DFT results

* Rh5CuAl4 (P4/mmm), (110) surface, 6.3 Å film: HISS work function 4.80 eV
* O8Ta2Zn3 (C2/c), Br at the O position (Br_{O}) (site 3 of 4), on 1 of 16 sublattice sites: HSE06 (remark: doubtful: it includes the strain energy of another functional's geometry) substitution energy 5.51 eV
* Al3BaPd2 (Cmcm), Ag at the Pd position (Ag_{Pd}), on 1 of 8 sublattice sites: r²SCAN substitution energy 1.48 eV
* BiLaNi2Sb (P4/nmm), (100)-oriented surface, 9.1 Å thick film: MS-PBEl density of states within about 0.2 eV of the Fermi level 0.632 states/eV per atom
* CoCu3 (C2/m), (010)-oriented surface, 4.9 Å thick film: r²SCAN (remark: doubtful) spin polarisation near the Fermi level -16.60 %
* AgAl3Co2 (P4/mmm): r²SCAN lattice constant a 2.806 Å, lattice constant c 9.848 Å, density 6.566 g/cm³, mean distance to the nearest neighbour 2.498 Å, mean distance from Co to its 8 nearest neighbours 2.447 Å
* CdCl2SSn (Cmcm): r2SCAN+rVV10 (remark: doubtful) electron effective mass 0.78 electron masses
* Ca2N5W2 (C2/m), (110)-oriented surface, 14.0 Å thick film: HSE06 calculated band gap 0.36 eV
* ordered Ta0.5Nb0.5Ru2Co (P4/mmm), neutral Ta antisite on the Nb site (Ta_{Nb}), supercell size: 32 atoms: r²SCAN mean outward shift of the defect site's first shell of neighbours -0.002 Å, largest shift of a host atom 0.005 Å
* TiPtAu (I4mm): HSE06 (remark: doubtful: it includes the strain energy of another functional's geometry) formation energy -0.82 eV per atom
* CrMn4W (F-43m), neutral Mn antisite on the W site (Mn_{W}), supercell size: 24 atoms: r2SCAN+rVV10 (remark: doubtful) density of states within about 0.4 eV of the Fermi level 1.093 states/eV per atom, spin polarisation near the Fermi level 14.09 %, net spin moment of the cell 1.596 μB, largest spin moment on one atom 3.477 μB
* BiGaNi5 (P4/mmm), Sn at the Bi position (Sn_{Bi}), on 1 of 4 sublattice sites: MACE-MPA-0 (machine-learned potential) substitution energy -0.60 eV
* ordered Ca2AgIn0.5Ga0.5 (R-3m), Hg at the Ga position (Hg_{Ga}), on 1 of 4 sublattice sites: GGA-PBEsol substitution energy -0.37 eV
* nickel aluminate (NiAl2O4) (Fd-3m), Co at the Ni position (Co_{Ni}), 12.5% Co doping: r²SCAN (remark: doubtful: the cells may differ in a second way, such as a distortion that only some of them made, so their differences needn't come from the stated change) density of states within about 0.4 eV of the Fermi level 0.233 states/eV per atom
* Zn2STe (Cm), neutral H interstitial, 36-atom cell, from the pure elements: GGA-PBEsol formation energy 1.50 eV
* InIr8La3 (R3m), Ge at the In position (Ge_{In}), on 1 of 4 sublattice sites: GGA-PBEsol density of states within about 0.4 eV of the Fermi level 0.870 states/eV per atom